Computed values

HSE06 hybrid DFT predicts that a neutral Li-on-Ni antisite in Li3SbNi2O6 in C2/m (36-atom cell) (remark: doubtful) has a computed widest gap near the Fermi level of 2.023 eV.

r2SCAN meta-GGA gives Sr2CaP4 in Fdd2 a hole mass (harmonic mean over directions) of 1.433 m_e.

r2SCAN+rVV10 gives the point defect Ga_Al^{×} (next to 1 N) in Ga2AlNP2 in Cm (relative to the pure elements, supercell of 36 atoms) a formation energy of 0.46 eV.

r2SCAN meta-GGA predicts that the point defect Cl_S (site 5 of 5) in Mg2Cd5S5Se2 in Cm (10% Cl doping) has a lattice constant a of 13.89 Å, a lattice constant b of 4.201 Å, a lattice constant c of 12.55 Å, a mean distance from the doped site to its 4 nearest neighbours of 2.748 Å and a change in volume per atom of 2.142 %.

r2SCAN meta-GGA predicts that the (100) facet of CaMgSi2P4 in I-4 (6.3 Å thick) (remark: doubtful: it includes the strain energy of another functional's geometry) has a surface energy of 0.89 J/m².

HSE03 predicts that the (010) surface of MgLu2TiO6 in P21/c (8.3 Å film) has a computed band gap of 4.39 eV.

TM gives In4GaAl3Sb8 in Fmm2 a computed widest gap near the Fermi level of 0.545 eV and a computed gap between filled and empty levels of 0.545 eV.

PET-OMat-S (machine-learned potential) gives the (110) surface of RhPtNiGa in F-43m (8.4 Å film) a surface energy of 1.49 J/m².

PET-OMat-S (machine-learned potential) gives CaPt3PdB in P6/mmm an elastic constant C44 of 41.87 GPa and a Poisson's ratio (Hill average) of 0.328.

DFT (PBEsol) predicts that Zn5SSe2Te2 in I-4m2 has a lowest optical phonon at the zone centre (negative if imaginary) of 44.22 cm⁻¹.

BEEF-vdW gives the point defect Vac_V^{×} in V3N2 in R-3c (V-rich limit, 40-atom supercell) (remark: doubtful: it includes the strain energy of another functional's geometry) a formation energy of 1.85 eV.

r2SCAN meta-GGA predicts that the (110) surface of NiCuAl2 in Fm-3m (10.3 Å film) has a work function of 4.75 eV.

HSE06 hybrid DFT gives the point defect V_Sr^{×} in Sr2Pt4PdGa3 in P-4m2 (periodic cell with 30 atoms) a density of states within about 0.4 eV of the Fermi level of 0.305 states/eV per atom.

r2SCAN+SOC gives the (010) facet of TaSn2 in Fddd (7.3 Å thick) a work function of 4.18 eV.

DFT (PBEsol) gives Ba4PdCuZn2 in P-6m2 a formation energy of -0.26 eV per atom.

rVV10 predicts that a sheet of PVS4 in C2/m (1 layer thick) has a density of states within about 0.2 eV of the Fermi level of 0.437 states/eV per atom, a spin polarisation near the Fermi level of 11.56 % and a largest spin moment on one atom of 0.291 μB.

vdW-DF2 gives Sr3MnNi2O9 in P-3m1 (remark: doubtful: it includes the strain energy of another functional's geometry) an energy of mixing from SrNiO3 and SrMnO3 in the Pm-3m structure of -8.069 meV/atom.

r2SCAN+D3(BJ) predicts that a neutral S vacancy in Hf2TiSSe5 in P3m1 (36-atom cell) has a mean outward shift of the defect site's first shell of neighbours of 0.006 Å and a largest shift of a host atom of 0.058 Å.

r2SCAN+rVV10 gives the point defect Pd_Cu in Hf3Co2Cu in P4/mmm (site fraction 1/4) (remark: doubtful: it includes the strain energy of another functional's geometry) a substitution energy of -3.40 eV.

r2SCAN meta-GGA predicts that V4W3Mn in P4/mmm has a volume of 13.8 Å³ per atom.

PET-MAD-S 1.6 (machine-learned potential) gives Sn3AsTe2 in C2/m a formation energy of -0.18 eV per atom.

GW (G0W0 from r2SCAN) gives the point defect N_P^{×} in Al5NP4 in I-4 (periodic cell with 30 atoms) a computed widest gap near the Fermi level of 2.344 eV and a computed gap between filled and empty levels of 2.344 eV.

HSE12s gives a sheet of TaSn3S2Se6 in P2/m (2-layer) a density of states within about 0.2 eV of the Fermi level of 0.123 states/eV per atom.

HISS+SOC gives the (010) facet of LiSbS in P21/m (19.6 Å thick) (remark: doubtful) a work function of 4.47 eV.

PET-OMat-S (machine-learned potential) gives Cu2CdGeSeTe3 in Cm a lowest optical phonon at the zone centre (negative if imaginary) of 39.32 cm⁻¹.

DFT (PBEsol) gives the (11-20) facet of Ru2IrCo4 in R3m (5.2 Å thick) a density of states within about 0.2 eV of the Fermi level of 1.401 states/eV per atom, a spin polarisation near the Fermi level of -15.84 % and a largest spin moment on one atom of 1.819 μB.

DFT (PBEsol) predicts that Ta substituting for Hf (6-fold site) in Hf3Ge2 in P4/mbm (4.17% Ta) has a density of states within about 0.4 eV of the Fermi level of 0.633 states/eV per atom.

WC predicts that the (110) facet of Ni2Cu in C2/c (10.7 Å thick) has a density of states within about 0.2 eV of the Fermi level of 1.546 states/eV per atom, a spin polarisation near the Fermi level of -73.97 % and a largest spin moment on one atom of 0.613 μB.

r2SCAN+rVV10 predicts that the (100) facet of Nb2RuSi2 in P4/mbm (6.1 Å thick) has a computed band gap of 0.00 eV.

r2SCAN meta-GGA predicts that the point defect V_Ru^{×} (next to 6 Ru, 1 Sc and 7 Sn) in ScRu3Sn2 in P-3m1 (relative to the pure elements, supercell of 36 atoms) has a formation energy of 0.87 eV.

DFT-LDA gives Sc4AlN3 in P63/mmc (remark: doubtful: it includes the strain energy of another functional's geometry) a formation energy of -1.92 eV per atom.

r2SCAN meta-GGA predicts that the (010) surface of MgSiPAs in Cc (8.3 Å film) has a computed smallest direct gap of 1.138 eV.